DFT results

When lithium niobate-type ZnGeO₃ (+2% [112̄0] uniaxial strain) is calculated with SCAN0, the theoretical band gap is 4.6 eV. When AuSnSb (P3m1) (at 6 GPa) is calculated with PBEsol, the volume is 23 Å³ per atom.